## ordered Hf0.2Zr0.8C in C2/m, monoclinic, tungsten substitutional on zirconium (W_Zr) (site 1 of 2), substitution level 1/12
HSE06 results
density of states within about 0.4 eV of the Fermi energy: 0.143 states/eV per atom

## Ti2Ni2Ag in P4/mbm, tetragonal, tantalum substitutional on titanium (Ta_Ti), substitution level 1/12
HSE06 results
density of states within about 0.4 eV of the Fermi energy: 0.526 states/eV per atom

## Y4N3 in Pm-3m, O substituting for N, 1 in 24
HISS results
remark: doubtful
density of states within about 0.4 eV of the Fermi energy: 0.305 states/eV per atom

## Cu3SbSe4 in Pmn2_1, orthorhombic, phosphorus substitutional on selenium (P_Se) (site 1 of 3), substitution level 1/16
HSE06 results
density of states within about 0.4 eV of the Fermi energy: 0.183 states/eV per atom

## Pd5Cu2Sb in Fmmm, orthorhombic, zinc substitutional on copper (Zn_Cu), substitution level 1/8
GGA-PBEsol results
density of states within about 0.4 eV of the Fermi energy: 0.508 states/eV per atom

## VMoGe4 in Cmmm, orthorhombic
GGA-PBEsol results
density of states within about 0.4 eV of the Fermi energy: 0.392 states/eV per atom
MoGe2–VGe2 mixing energy (I4/mmm endmembers as reference): -0.317 meV/atom

## HfFeB4 in Cmmm
WC results
density of states within about 0.4 eV of the Fermi energy: 0.340 states/eV per atom

## Ba3CaGa3 in P6_3/mmc, hexagonal, neutral calcium vacancy (V_Ca), simulation box of 42 atoms
GGA-PBEsol results
density of states within about 0.4 eV of the Fermi energy: 0.667 states/eV per atom

## Y3RhGe3 in P-1, triclinic, neutral germanium antisite on the rhodium site (Ge_Rh), simulation box of 28 atoms
HSE03 results
density of states within about 0.4 eV of the Fermi energy: 0.451 states/eV per atom

## CoCuSn2 in P-6m2, hexagonal, neutral tin antisite on the copper site (Sn_Cu), simulation box of 32 atoms
HSE06 results
density of states within about 0.4 eV of the Fermi energy: 0.457 states/eV per atom

## Pt7Ag5 in C2/m, monoclinic
HSE06 results
density of states within about 0.4 eV of the Fermi energy: 0.428 states/eV per atom

## Ag2Sn in C2/m, monoclinic
HSE06 results
density of states within about 0.4 eV of the Fermi energy: 0.287 states/eV per atom

## Li2Tl in Cmcm
LDA results
density of states within about 0.4 eV of the Fermi energy: 0.298 states/eV per atom

## WMo8Pt3 in P2/m, monoclinic, neutral molybdenum vacancy (V_Mo) (site 1 of 5), simulation box of 24 atoms
v2-sregTM results
density of states within about 0.4 eV of the Fermi energy: 0.899 states/eV per atom

## Hf2BN in Cmcm, orthorhombic, neutral hafnium vacancy (V_Hf) (5-fold site), simulation box of 32 atoms
r²SCAN results
density of states within about 0.4 eV of the Fermi energy: 0.243 states/eV per atom

## Ti4N in Pm-3m, cubic, neutral titanium vacancy (V_Ti) (12-fold site), simulation box of 35 atoms
r²SCAN results
density of states within about 0.4 eV of the Fermi energy: 0.914 states/eV per atom